Compound & Space group & Case & Method & Remark & Result \\
\hline
cubic perovskite RbZnF$_3$ & Pm$\bar{3}$m & - & r2SCAN & doubtful & harmonic mean of the directional hole effective masses 1.248 m_0 \\
Ge3Si7 & Imm2 & -0.8% biaxial strain in the (001) plane & GFN1-xTB (tight binding) & doubtful: the gap is so narrow that the bands may be inverted & harmonic mean of the directional hole effective masses 0.222 m_0 \\
Ba$_3$ZrTi$_2$O$_9$ & P4/mmm & applied [100]–[001] shear of +4.5% & PBEsol & doubtful & harmonic mean of the directional hole effective masses 1.252 m_0 \\
LuInAl$_2$O$_6$ & Cm & - & PBE & doubtful & harmonic mean of the directional hole effective masses 3.643 m_0 \\
orthorhombic NaOH & - & - & r2SCAN+D3(BJ) & doubtful & harmonic mean of the directional hole effective masses 1.553 m_0 \\
InGa$_2$P$_3$ & I$\bar{4}$m2 & -3.6% strain applied along the [100] axis & rVV10 & - & harmonic mean of the directional hole effective masses 0.178 m_0 \\
SrSn2O3 & P21/m & - & PBE & - & harmonic mean of the directional hole effective masses 0.930 m_0 \\
PbSnBr$_4$ & R$\bar{3}$m & - & LDA & - & harmonic mean of the directional hole effective masses 0.566 m_0; Voigt–Reuss–Hill shear modulus 9.00 GPa; E$_{VRH}$ 23.97 GPa; C$_{11}$ 36.22 GPa; C$_{12}$ 18.17 GPa \\